Calculated properties

Crystal, System, Method, Remark, C_Q(¹⁷O) [MHz]
amorphous InGaZnO4 with a low mass density of 4.75 g cm⁻³, "O atom (bonded to 2 In and 1 Zn; 3.40 Å from the defect) at interstitial H (charge -1; as H on metal; nearest metals Zn at 1.7 Å, In at 1.8 Å, Zn at 2.9 Å, In at 3.2 Å and Ga at 3.3 Å)", HSE06 on r2SCAN geometries, such values missed their lab check; a learned potential made the glass; usually not the lowest form at this charge, 5.43